{"compound": "cubic rhenium monosilicide", "space_group": "P2_13", "method": "HSE06", "density of states within about 0.2 eV of the Fermi level [states/eV per atom]": 0.450}
{"compound": "cubic K2LaRuO6", "space_group": "Fm-3m", "method": "PBEsol", "formation energy [eV per atom]": -1.82}
{"compound": "cubic ruthenium metal", "space_group": "Fm-3m", "method": "rSCAN", "density of states within about 0.4 eV of the Fermi level [states/eV per atom]": 1.073}
{"compound": "KIBr2", "space_group": "R-3m", "method": "PBEsol", "remark": "doubtful", "hole mass (harmonic mean over directions) [m_e]": 1.837}
{"compound": "rhombohedral Ba3ZnO4", "space_group": "R-3c", "method": "MACE-MPA-0 (machine-learned potential)", "elastic constant C44 [GPa]": 31.30, "Poisson's ratio (Hill average)": 0.298, "longitudinal speed of sound in a polycrystal [km/s]": 4.371, "transverse speed of sound in a polycrystal [km/s]": 2.344, "elastic Debye temperature [K]": 289.9}
{"compound": "tetragonal Mg6NiPtPd4", "space_group": "I4/mmm", "method": "r²SCAN+SOC", "density of states within about 0.4 eV of the Fermi level [states/eV per atom]": 0.293}
{"compound": "hexagonal Sc4InN2S", "space_group": "P-6m2", "method": "r²SCAN", "density of states within about 0.2 eV of the Fermi level [states/eV per atom]": 0.426}
{"compound": "tetragonal AgCuTlInS4", "space_group": "I-4", "system": "at the lattice parameters of AgCuTlInSe4", "method": "r²SCAN", "remark": "without LO-TO splitting", "highest zone-center phonon [cm⁻¹]": 256}
{"compound": "orthorhombic bismuth fluoride", "space_group": "Cmcm", "method": "r²SCAN+D3(BJ)", "remark": "without LO-TO splitting", "highest zone-center phonon [cm⁻¹]": 431}
{"compound": "ScHfAg", "space_group": "P21/m", "method": "r²SCAN+SOC", "density of states within about 0.4 eV of the Fermi level [states/eV per atom]": 0.816}
{"compound": "tetragonal Sc3TiIn4", "space_group": "I4/mmm", "method": "SevenNet-l3i5 (machine-learned potential)", "bulk modulus [GPa]": 75}
{"compound": "monoclinic MoPAs", "space_group": "C2/m", "method": "r²SCAN", "lattice constant a [Å]": 8.801, "lattice constant b [Å]": 3.258, "lattice constant c [Å]": 7.608, "density [g/cm³]": 7.106, "mean distance to the nearest neighbour [Å]": 2.440, "β of the conventional cell [°]": 120.1}
{"compound": "orthorhombic AsH", "space_group": "Ama2", "method": "PET-OMat-S+D3(BJ) (machine-learned potential)", "remark": "doubtful: it relaxed to a cell whose proportions differ from the given one's by over 8%", "lowest optical phonon at the zone centre (negative if imaginary) [cm⁻¹]": 65.25}
{"compound": "Rb2AuCuS2", "space_group": "C2/m", "method": "B1WC", "calculated band gap [eV]": 2.53}
{"compound": "monoclinic LaGaSe2", "space_group": "P2_1", "system": "+3% (001) biaxial strain", "method": "LDA", "volume [Å³ per atom]": 24.4}
{"compound": "orthorhombic ZrVC", "space_group": "Cmmm", "method": "PBEsol", "volume [Å³ per atom]": 13.6}
{"compound": "SrRuO3", "space_group": "I4/mcm", "system": "+0.5% biaxial strain in the (110) plane", "method": "r²SCAN", "strain normal to the (110) plane [%]": -0.320}
{"compound": "tetragonal AgHg2BSe4", "space_group": "I-4", "system": "+0.8% (001) biaxial strain", "method": "LC-ωPBE", "calculated smallest direct gap [eV]": 4.998}
{"compound": "Zr2Pt2S2Te5Se", "space_group": "Cm", "method": "MS-PBEl", "remark": "doubtful: it includes the strain energy of another functional's geometry", "formation energy [eV per atom]": -0.66}
{"compound": "Al2WO6", "space_group": "P-31m", "system": "-2.4% biaxial strain in the (0001) plane", "method": "HSE06", "calculated band gap [eV]": 4.06}
{"compound": "Ga5AlN2Sb4", "space_group": "P3m1", "method": "rVV10", "remark": "doubtful: it includes the strain energy of another functional's geometry", "formation energy [eV per atom]": 0.17}
{"compound": "tetragonal CaHgF4", "space_group": "P4/mmm", "method": "LDA", "energy of mixing from CaF2 and HgF2 in the Fm-3m structure [meV/atom]": 3.620}
{"compound": "B2 AuZn", "space_group": "Pm-3m", "method": "HSE06", "density of states within about 0.2 eV of the Fermi level [states/eV per atom]": 0.197, "mean Fermi velocity [10⁵ m/s]": 18.11}
{"compound": "tetragonal YCo2Ag", "space_group": "P4/mmm", "system": "at the lattice parameters of ScCo2Ag", "method": "r²SCAN", "lowest optical phonon at the zone centre (negative if imaginary) [cm⁻¹]": 119.4}